First-principles data

crystal	symmetry	system	method	remark	isotropic ²⁹Si hyperfine coupling a [MHz]	axial ²⁹Si hyperfine coupling b (A∥ = a + 2b) [MHz]
α-quartz SiO2	P3221	Ge on Si's site next to Sn on Si's site, charge -1, spin 1/2, about C1 symmetry, nucleus: Si with 4 O at 1.58 to 1.63 Å, 3.34 Å from the atom with the most spin	r2SCAN on HSE06 geometries	a lower, rearranged state exists; the isotropic part lacks core polarization	-13.6	-0.76
4H-carborundum	-	defect pair of S substituting for C and S substituting for C, 4H polytype, charge +1, spin 1/2, on the hexagonal site of C and the quasi-cubic site of C, about Cs symmetry, nucleus: Si with 3 C at 1.84 to 1.86 Å and 1 S at 2.29 Å, with the most spin	DFT-HSE06	the isotropic part lacks core polarization	-80.6	-31.4
zincblende Si$_{0.5}$Ge$_{0.5}$	F-43m	Mn substituting for Si, an ordered alloy, charge -1, spin 2, about Cs symmetry, nucleus: Si with 4 Ge at 2.37 to 2.41 Å, 3.95 Å from the atom with the most spin, mean of 2 alike	r2SCAN on HSE06 geometries	may be spin-contaminated; the isotropic part lacks core polarization	-6.17	-0.41
diamond cubic elemental silicon	Fd-3m	defect pair of a Li interstitial and a substitutional Au atom, charge 0, spin 1, about C3v symmetry, nucleus: Si with 4 Si at 2.33 to 2.35 Å, 6.11 Å from the atom with the most spin, mean of 3 alike	PBEsol on HSE06 geometries	the ground state is unsure; the isotropic part lacks core polarization	-6.09	-1.58
β-trisilicon tetranitride	P6$_{3}$/m	Pb substituting for Si, charge -1, spin 1/2, about Cs symmetry, nucleus: Si with 4 N at 1.66 to 1.77 Å, 3.08 Å from the atom with the most spin, mean of 2 alike	DFT-HSE06	this charge is never the stable one; the isotropic part lacks core polarization	5.38	-1.22